tetragonal NiCuAl2 intermetallic (I-4m2) was studied in EAM (force field) (remark: doubtful: it relaxed to a cell whose proportions differ from the given one's by over 8%; without LO-TO splitting), where its highest phonon wavenumber at q = 0 (without LO–TO splitting) equals 304 cm⁻¹.
Within PET-OMat-S (machine-learned potential), WRuCoNi (Pmmm) (+3% biaxial strain in the (001) plane) (remark: without LO-TO splitting) is found to have a highest phonon wavenumber at q = 0 (without LO–TO splitting) of 239 cm⁻¹.
Within r²SCAN, rhombohedral O3SbY (R3m) (P = 1.5 GPa) (remark: without LO-TO splitting) is found to have a highest phonon wavenumber at q = 0 (without LO–TO splitting) of 684 cm⁻¹.
Within PET-OMat-S (machine-learned potential), tetragonal Y3In intermetallic (P4/mmm) (remark: without LO-TO splitting) is found to have a highest phonon wavenumber at q = 0 (without LO–TO splitting) of 142 cm⁻¹.
trigonal CGeSn6 (P3m1) was studied in r²SCAN (remark: without LO-TO splitting), where its highest phonon wavenumber at q = 0 (without LO–TO splitting) equals 517 cm⁻¹.
Within r²SCAN, SnSiO4 (I-4) (at 5 GPa) (remark: without LO-TO splitting) is found to have a highest phonon wavenumber at q = 0 (without LO–TO splitting) of 948 cm⁻¹.
Within PET-OMAD-S (machine-learned potential), tetragonal mercury cadmium sulfide (HgCd2S3) (I-4m2) (remark: without LO-TO splitting) is found to have a highest phonon wavenumber at q = 0 (without LO–TO splitting) of 279 cm⁻¹.
Within r²SCAN, tetragonal Cl2MnO2Sr2 (I4/mmm) ([001] axis strained uniaxially by +0.8%) (remark: without LO-TO splitting) is found to have a highest phonon wavenumber at q = 0 (without LO–TO splitting) of 495 cm⁻¹.